Simulation summary

Task: estimate the rev-vdW-DF2 result for a neutral Ge interstitial in hexagonal Ge2Bi2Te5 in P-3m1 (36-atom cell) (remark: doubtful).
Answer: net spin magnetic moment per cell 0.047 Bohr magnetons

Task: estimate the PET-OMat-S (machine-learned potential) result for a neutral interstitial N atom (N(i)) in C15 Laves phase BaPd2 in No. 227 (palladium-rich, 24 atoms/cell).
Answer: formation energy 0.64 eV

Q: What does SCAN give for the neutral Ga vacancy (V(Ga)) (site 2 of 2) in ordered Ga0.5Al0.5N in No. 156 (32-atom simulation cell, with respect to the elemental phases) (remark: doubtful: it includes the strain energy of another functional's geometry)?
A: The formation energy is 7.09 eV.

Q: What does DFT (PBE) give for ZrCu2Cd in Fm-3m?
A: The N(E) within ~0.4 eV of E_F is 0.398 states/eV per atom.

Q: What does DFT (PBEsol) give for a thin film exposing the (100) face of nickel germanide (approx. thickness 8 Å, Al instead of the outermost Ge) (remark: doubtful)?
A: The N(E) within ~0.2 eV of E_F is 0.552 states/eV per atom.

Q: What does DFT (PBE) give for the (010) surface plane of intermetallic Nb2WMo2 in No. 42 (9.1 Å thick film)?
A: The workfunction is 4.52 eV.

Task: estimate the DFT-LDA result for the (010) surface of BiSbSeTe2 in Cm (8.5 Å film).
Answer: E_vac − E_CBM 4.51 eV

Q: What does LAK give for ordered NaAl0.5Ga0.5F4 in No. 38 (remark: doubtful: it includes the strain energy of another functional's geometry)?
A: The alloy formation enthalpy from the Cmcm parent compounds NaAlF4 and NaGaF4 is 5.828 meV/atom.

Task: estimate the DFT (PBEsol) result for ordered Sc0.5In0.5N in No. 166.
Answer: bulk modulus K 195 GPa

Task: estimate the r2SCAN meta-GGA result for the (001) surface plane of Zr2N (zirconium nitride) in No. 136 (6.5 Å thick film) (remark: doubtful: it includes the strain energy of another functional's geometry).
Answer: E_surf 2.34 J/m²

Task: estimate the PET-MAD-S 1.6 (machine-learned potential) result for Se substituting for P in LaIrP in I41md (1 in 10).
Answer: energy of substitution 0.26 eV

Task: estimate the PBE+SOC result for Sb incorporated on the Se sublattice (Sb(Se)) (site 3 of 3) in ordered CuS0.5Se0.5 in No. 156 (16.7% Sb-doped).
Answer: N(E) within ~0.4 eV of E_F 0.346 states/eV per atom